Simulation summary

- Tl$_3$Bi$_2$MnSe$_6$ in C2/m, no. 12: r2SCAN+rVV10 nearest-neighbour bond length d(Mn–Se) 2.66 Å, nearest-neighbour bond length d(Bi–Se) 2.93 Å, nearest-neighbour bond length d(Tl–Se) 3.15 Å